Calculated properties

Compound & Symmetry & Case & Theory & Remark & Result \\
\hline
Si dangling-bond defect backed by Ge, O and Si, one each, near the interface of HfO2/SiO2 on Si0.5Ge0.5(001) strained to Si & - & 0.7 Å into the Si0.5Ge0.5 from interface 1, the upper (001) face of Si0.5Ge0.5 against SiO2, total charge 0, reaction: Si• + HF → Si-F + H & HISS + transition-state theory with a kT/h prefactor & one path at one site in one model; the released atom ends up bonded, not free; an end point may not be fully relaxed; not checked against measurements & log₁₀ of the forward reaction rate (s⁻¹) including zero-point energy at 125 °C -1.1; log₁₀ of the forward reaction rate (s⁻¹) including zero-point energy at 400 °C 4.9; base-10 logarithm of the reverse rate constant (s⁻¹) including zero-point energy at 125 °C -11.1; base-10 logarithm of the reverse rate constant (s⁻¹) including zero-point energy at 400 °C -1.1 \\
α-quartz SiO2 & P3221 & Sc on Si's site, charge 0, spin 1/2, about C1 symmetry, nucleus: Si with 4 O at 1.60 to 1.63 Å, 4.17 Å from the atom with the most spin & HSE & HSE06, which gave the structure, may spread the hole too far; the isotropic part lacks core polarization & smallest-magnitude principal value of the ²⁹Si hyperfine tensor 0.54 MHz; ²⁹Si principal hyperfine coupling constant (intermediate in magnitude) 1.03 MHz; largest-magnitude principal component of A(²⁹Si) 1.07 MHz \\
extra Mo atom in amorphous fluorosilicate glass (SiOF) with 7% F & - & averaged over the lowest-energy site in each cell & DD-PBE0 on r2SCAN geometries & not checked against measurements; the glass is a bond-switching model & (+3/+2) triple donor level above the valence band 2.41 eV; (+2/+1) double donor level above the valence band 5.07 eV; (+1/0) donor level above the valence band 6.96 eV \\
reaction Ni(acac)2(g) + Si2H6(g) → NiSi2(s) + 3 C2H2(g) + 4 CO(g) + 7 H2(g) & - & acac: acetylacetonate & ωB97M(2) with measured sublimation enthalpies and rev-vdW-DF2's formation energy of the solid & the same calculation in ωB97M-V missed its lab check & Δ_rH(298 K) 9.29 eV \\
loss of one F atom from adsorbed PF3 to the surface, forming PF2* and F*, on Si-terminated MoSi2(112) in the tetragonal phase & - & - & rev-vdW-DF2 & - & phosphorus-fluorine distance in the activated complex (bond being broken) 1.75 Å; imaginary frequency of the transition state (magnitude, rigid slab) 71 cm-1; transition-state net Bader charge of the adsorbate -0.49 e; ΔZPE‡ (forward) -0.03 eV \\
AlEt3 adsorbed on bare Co(0001) & - & coverage 1.19 per nm², intact & vdW-DF2 & the same calculation in r2SCAN+rVV10 missed its lab check; partly dissociated, with a bond stretched by over 18%; counts from the monomer, though the vapour can be largely dimers; at best metastable, as a reacted form is lower in r2SCAN+rVV10 & adsorption energy, negative when adsorption is favourable -0.62 eV \\
rutile phase of TiO2 & - & (100) film at +0.5% biaxial strain, space group Pnnm, the ideal rutile cell's axes & r2SCAN+rVV10 & not checked against measurements & cell length a 4.555 Å; lattice parameter b 4.607 Å; c 2.965 Å; volume per formula unit 31.11 Å^3 \\
SrTiO3 perovskite (1 Mg_Ti + 1 O vacancy per 4 f.u.) & - & lowest-energy ordering sampled, stress-free Pm structure & HSE06 on r2SCAN+rVV10 geometries & not checked against measurements & calculated band-gap energy 3.2 eV \\
Cl2 adsorption complex on OH-covered amorphous HfO2, with 6.7 OH groups/nm² & - & undissociated, 0.84 molecules/nm² & r2SCAN+rVV10 & one small patch, and a learned potential made the glass & total Bader charge summed over the adsorbate atoms, net of nuclear charge -0.20 e; E_vac(after adsorption) − E_vac(before adsorption) 0.45 eV \\
bond scission of adsorbed CH3C(CH3)O that gives CH3C(CH2)O* and H* on ruthenium (0001) & - & - & harmonic transition-state theory on optB88-vdW//rev-vdW-DF2 & the same calculation in rev-vdW-DF2 missed its lab check on barriers & log10 of the forward rate coefficient in s⁻¹ at 200 °C 9.6; log10 of the forward rate coefficient in s⁻¹ at 300 °C 10.2; log10 of the forward rate coefficient in s⁻¹ at 400 °C 10.6; log10 of the backward rate constant in site⁻¹ s⁻¹ at 300 °C and unit coverages 5.2; log10 of the fraction of gas-phase collisions with the surface that lead to reaction at 300 °C 0.0 \\
Si(100)-(2×1), with one H on each dimer atom & - & reaction Si-H* + Ge2H6 → Si-GeH3* + GeH4, 1.18 nm² cell, gas at 10 Pa & transition-state theory on rev-vdW-DF2//r2SCAN+rVV10 & this method missed its lab check on sticking probabilities; an upper limit; with estimated vibrations & log₁₀ of the net reaction rate per surface site (s⁻¹) at 150 °C, side reactions ignored -21.0; log₁₀ of the net reaction rate per surface site (s⁻¹) at 250 °C, side reactions ignored -16.9; log₁₀ of the net reaction rate per surface site (s⁻¹) at 350 °C, side reactions ignored -14.0; log₁₀ of the net reaction rate per surface site (s⁻¹) at 450 °C, side reactions ignored -11.9 \\
Ni at the Σ3 (112)[1-10] symmetric tilt grain boundary (coherent twin) in bcc Mo & - & replacing Mo, 8.22 solute atoms per nm² & r²SCAN & - & minimum Ni-Mo distance 2.53 Å; d_min(Ni-Ni) 2.73 Å; QTAIM (Bader) atomic charge of the Ni solute -0.39 e; grain boundary expansion relative to the clean boundary, measured along the boundary normal -0.30 Å \\
PtAg3 & No. 221 & - & RPBE & not checked against measurements & squared Drude plasma energy 43.8 eV² \\
single gas-phase pair of neutral S and Cd atoms & - & lowest-energy electronic solution found, head-on encounter, energy as E_CM & scalar-relativistic PBE0 & not checked against measurements & distance of closest approach r_0 at E = 1 eV 1.840 Å; distance of closest approach r_0 at E = 3 eV 1.729 Å; distance of closest approach r_0 at E = 10 eV 1.536 Å; distance of closest approach r_0 at E = 30 eV 1.300 Å; distance of closest approach r_0 at E = 100 eV 1.024 Å; distance of closest approach r_0 at E = 300 eV 0.798 Å \\
the gas-phase reaction Mo(NEt2)6 + NH3 → Mo(NH2)(NEt2)5 + HNEt2 & - & - & ωB97M-V//PBE0-D3(BJ) & not checked against measurements; a species has a lower, rearranged form & reaction enthalpy at 298 K -20.1 kJ mol⁻¹; ΔG_rxn at 298 K and 1 bar -38 kJ mol⁻¹; ΔG_rxn at 500 K and 1 bar -51 kJ mol⁻¹; ΔG_rxn at 700 K and 1 bar -64 kJ mol⁻¹ \\
tetragonal-phase Hf0.5Zr0.5O2 with space group P42/nmc & - & film constrained in plane to the (111) net of the polar phase, biaxially strained by 0%, own lowest-energy orientation, alloy modeled by one Hf16Zr16O64 SQS & r2SCAN+rVV10 & - & ECN of Hf 6.6; mean Hf bond length 2.140 Å; ECN of Zr 6.6; mean Zr bond length 2.153 Å; ECN of O 3.3; mean O bond length 2.146 Å \\